Computed values

r2SCAN+rVV10 gives the point defect Ni_Cu in AlCu2Ti (#225) (1 in 16) a mean density of states in a window of roughly ±0.4 eV centred on EF of 0.386 states/eV per atom.
AM05 gives AgCu3Pb2Te6 (#1) a mean density of states in a window of roughly ±0.4 eV centred on EF of 0.523 states/eV per atom.
LDA predicts that the point defect Ge_Si in Pt2Si2Zn (#12) (25% Ge) has a mean density of states in a window of roughly ±0.4 eV centred on EF of 0.272 states/eV per atom.
LDA (VWN) predicts that Au substituting for Rh in VRh3 (Pm-3m) (1 in 24) has a mean density of states in a window of roughly ±0.4 eV centred on EF of 0.827 states/eV per atom.